DFT results

When Cd on Al's site in wurtzite AlN in P63mc (charge 0, spin 1/2, about C3v symmetry, nucleus: N with 4 Al at 1.89 Å, 2.87 Å from the atom with the most spin, mean of 3 alike) is calculated with r²SCAN on HSE06 geometries (remark: in a test radical the isotropic part was over 25% off the all-electron value), the isotropic ¹⁴N hyperfine coupling a is 3.64 MHz and the axial ¹⁴N hyperfine coupling b (A∥ = a + 2b) is 2.61 MHz.